| Crystal | Case | Method | Remark | Result |
|---|---|---|---|---|
| AsH3 on pristine hexagonal wurtzite ZnO(10-10) | coverage 0.75 per nm², intact | rev-vdW-DF2//r²SCAN+rVV10 | not checked against measurements | Ead (negative values indicate attraction to the surface) -0.75 eV |
| monoclinic hafnium oxide | indium–nitrogen complex (In_Hf–N_O), charge +1, spin 1/2, on the O site with 3 Hf at a mean 2.08 Å, about C1 symmetry, nucleus: In with 6 O at 2.09 to 2.31 Å, part of the defect, 3.1 Å from the atom with the most spin | HSE | the isotropic part lacks core polarization | ¹¹⁵In isotropic hyperfine constant 1.51 MHz; axial hyperfine parameter b for indium-115 (with A∥ = a + 2b) 0.45 MHz |